DFT results

ScZrP2 (space group P4/nmm); r2SCAN+rVV10; shear modulus 82 GPa; Young's modulus 201 GPa
triclinic cesium uranium vanadium oxide (CsUV3O11) (space group #2); r2SCAN meta-GGA; shear modulus 28 GPa; Young's modulus 74 GPa
hexagonal potassium niobium oxide (KNbO2) (space group #187); r2SCAN+rVV10; shear modulus 99 GPa; Young's modulus 247 GPa
orthorhombic BiScHfGeSe6 (space group #31); r2SCAN+D4; shear modulus 17 GPa; Young's modulus 42 GPa
ZnSc3InGa4TiO15 (space group P21); r2SCAN meta-GGA; shear modulus 81 GPa; Young's modulus 213 GPa
HgScIO6 (space group P-31c); r2SCAN+D4; shear modulus 24 GPa; Young's modulus 67 GPa
monoclinic Ag2GeTe3 (space group #9); r2SCAN+rVV10; shear modulus 14 GPa; Young's modulus 36 GPa
orthorhombic Mg2C3 (magnesium sesquicarbide) (space group #58); r2SCAN meta-GGA; shear modulus 49 GPa; Young's modulus 127 GPa
triclinic CrTe3 (chromium tritelluride) (space group #2); r2SCAN+D4; shear modulus 16 GPa; Young's modulus 40 GPa
A15 Nb3Ge (space group Pm-3n); r2SCAN meta-GGA; shear modulus 58 GPa; Young's modulus 158 GPa
hexagonal hafnium cobalt boride (HfCo3B2) (space group #191); r2SCAN meta-GGA; shear modulus 176 GPa; Young's modulus 434 GPa
L12 Pd3Pb; r2SCAN meta-GGA; shear modulus 50 GPa; Young's modulus 134 GPa
double perovskite lanthanum magnesium titanate; DFT (PBEsol); shear modulus 86 GPa; Young's modulus 218 GPa
Nb4O9(O2) (space group P1); r2SCAN meta-GGA; shear modulus 51 GPa; Young's modulus 135 GPa
Gd2W3O12 (space group Pbcn); r2SCAN meta-GGA; shear modulus 15 GPa; Young's modulus 40 GPa
triclinic chromium tungsten molybdenum oxide (CrW2Mo2O15) (space group #2); r2SCAN+rVV10; shear modulus 34 GPa; Young's modulus 80 GPa